[LAK on r²SCAN geometries] a-InGaZnO4, O atom (bonded to 2 Ga and 2 Zn; 3.17 Å from the defect) at an O vacancy holding one H (charge -1; as H on metal; the missing O was bonded to 1 In and 3 Ga; nearest metals Ga at 2.0 Å, Ga at 2.2 Å, Ga at 2.5 Å, In at 2.5 Å and In at 2.9 Å) (remark: such values missed their lab check; a learned potential made the glass; metals trap two of the electrons, and in HSE06 such forms are almost never as stable as charge +1): ¹⁷O NMR quadrupolar coupling parameter C_Q = -4.00 MHz